Simulation summary

- alpha-PbO2-type MgH2, Pbcn starting configuration: GW (G₀W₀@PBE) theoretical band gap 5.66 eV
- In4Ga2P3As3 (space group Cm): LDA (remark: doubtful: the gap is so narrow that the bands may be crossed or inverted) theoretical band gap 0.04 eV
- BiSb (space group P21/m), -2% uniaxial strain along [001]: PBE theoretical band gap 0.00 eV
- hexagonal RbAlSiO4 (space group P63, no. 173): r2SCAN theoretical band gap 5.11 eV